{"compound": "MgMnFeF6", "space_group": "P-421m, tetragonal", "method": "r²SCAN+U", "E_form [eV per atom]": -3.11}